Calculations on Be2Mn3O8 [No. 166] with r2SCAN+U yield a volume of 8.7 Å³/atom.